* polar orthorhombic HfO₂ (space group Pca2₁), pair made of an O monovacancy and a Ti-on-Hf substitution (VO–TiHf), charge -2, spin 1, on the O site with 4 Hf at a mean 2.18 Å, about C1 symmetry, nucleus: Hf with 6 O at 2.06 to 2.32 Å, 3.32 Å from the atom with the most spin: PBEsol on HSE06 geometries (remark: the electron may be partly the host's own) net spin on the atom (in its Voronoi cell) 0.058 electrons
* 4H-SiC, interstitial Ru (Ruᵢ), 4H polytype, charge +1, spin 1/2, about Cs symmetry, nucleus: Si with 4 C at 1.88 Å, 3.76 Å from the atom with the most spin: hybrid DFT (HSE06) net spin on the atom (in its Voronoi cell) 0.022 electrons, net s spin on the atom (in its PAW sphere) 0.003 electrons, net p spin on the atom (in its PAW sphere) 0.003 electrons, net d spin on the atom (in its PAW sphere) 0.005 electrons